{"compound": "AsSb3Sc4", "space_group": "Cmmm, orthorhombic", "method": "r2SCAN+SOC", "volume [Å³/atom]": 24.2}
{"compound": "BaLi2Se2", "space_group": "I4/mmm, tetragonal", "method": "MACE-MPA-0 (machine-learned potential)", "remark": "without LO-TO splitting", "top optical phonon [cm-1]": 385}
{"compound": "Ca2KP2Rb", "space_group": "P4mm, tetragonal", "method": "DFT-HSE06", "mean electron mass [m_e]": 0.28}
{"compound": "BiCoTe", "space_group": "Pmn21, orthorhombic", "method": "r2SCAN+rVV10", "density of states within about 0.2 eV of the Fermi level [states/eV per atom]": 0.390}
{"compound": "NW2", "space_group": "P63/mmc, hexagonal", "system": "(0001) in-plane biaxial strain of +0.8%", "method": "MS2", "density of states within about 0.2 eV of the Fermi level [states/eV per atom]": 0.638}
{"compound": "BaNi", "space_group": "P63/mmc", "method": "DFT-r2SCAN", "density of states within about 0.2 eV of the Fermi level [states/eV per atom]": 0.751}
{"compound": "Al2RhZr", "space_group": "Cmcm, orthorhombic", "method": "DFT-r2SCAN", "energy of formation [eV/atom]": -0.85}
{"compound": "BaCa2Eu5Mg4", "space_group": "I4/mmm, tetragonal", "method": "MACE-MPA-0 (machine-learned potential)", "volume [Å³/atom]": 37.4}